| compound | space group | system | theory | strain energy [meV/atom] | σ (uniaxial, tension positive) [GPa] |
|---|---|---|---|---|---|
| Hf2Ge | I4/mcm | -1.5% uniaxial strain along [110] | DFT-PBEsol | 2.926 | -3.372 |